First-principles data

Q: What does vdW-DF-C09 give for the (100) surface of gamma''-NbNi3 (3.6 Å thick layer) (remark: doubtful: it includes the strain energy of another functional's geometry)?
A: The surface energy is 3.26 J m-2.

Q: What does LDA+U give for the (100) surface of Cu2CoO3 in Pmmn (3.8 Å film) (remark: not the ground state; doubtful: it includes the strain energy of another functional's geometry)?
A: The surface energy is 1.73 J m-2.

Q: What does DFT-PBE give for the (100) surface of Sc2Ni2Sn in P4/mbm (10.7 Å film)?
A: The surface energy is 1.38 J m-2.

Q: What does r2SCAN+rVV10 give for the (100) surface of alpha-cristobalite SiO2 (5.0 Å thick layer)?
A: The surface energy is 0.92 J m-2.
In experiments on SiO2 (amorphous), the mean surface energy is 0.259 J/m² (296 K, surface in air, HF solution calorimetry).

Q: What does SevenNet-0 (machine-learned potential) give for the (11-20) surface of ordered Ga0.6Al0.4Sb in R3m (8.8 Å thick layer)?
A: The surface energy is 0.39 J m-2.

Q: What does DFT-PBEsol give for the (111) surface of L12 Pd3Sn in Pm-3m (6.9 Å film)?
A: The surface energy is 1.38 J m-2.

Task: estimate the MACE-MPA-0 (machine-learned potential) result for the (010) surface of Sc2GeHfO7 in Cm (8.8 Å thick layer).
Answer: surface energy 1.10 J m-2

Task: estimate the DFT-PBE result for the (010) surface of Ga5AlP6 in Cm (17.3 Å thick layer) (remark: doubtful: it includes the strain energy of another functional's geometry).
Answer: surface energy 0.74 J m-2

Q: What does DFT-PBEsol give for the (010) surface of ordered W0.5Mo0.5 in Cmme (6.7 Å thick layer)?
A: The surface energy is 3.38 J m-2.

Task: estimate the PET-OMAD-S+D3(BJ) (machine-learned potential) result for the (100) surface of Zn3SSe2 in Cmc21 (5.9 Å thick layer).
Answer: surface energy 0.66 J m-2

Task: estimate the EAM (force field) result for the (10-10) surface of Al2Cu in P-3m1 (9.8 Å thick layer).
Answer: surface energy 1.28 J m-2

Q: What does DFT-PBEsol give for the (100) surface of BaCoNiAs2 in I-4m2 (6.1 Å thick layer) (remark: doubtful: it includes the strain energy of another functional's geometry)?
A: The surface energy is 1.10 J m-2.

Q: What does DFT-PBE give for the (110) surface of HfZr2CN2 in I4mm (6.9 Å film)?
A: The surface energy is 1.46 J m-2.

Task: estimate the MACE-MPA-0 (machine-learned potential) result for the (11-20) surface of ordered In0.5Al0.5P0.5As0.5 in R3m (12.4 Å thick layer).
Answer: surface energy 0.48 J m-2

Task: estimate the PET-OMAD-S (machine-learned potential) result for the (100) surface of LuOs2Si2 in I4/mmm (4.1 Å film).
Answer: surface energy 2.32 J m-2

Task: estimate the DFT-PBEsol result for the (100) surface of Ba2SnPbO6 in I4/m (11.8 Å thick layer).
Answer: surface energy 0.97 J m-2